Computed values

orthorhombic PtW (Pmma) by LAK => density of states within about 0.4 eV of the Fermi level 0.523 states/eV per atom
rhombohedral CrGe2MoO4 (R-3m), 1:1 superlattice by r²SCAN => volume 11.9 Å³ per atom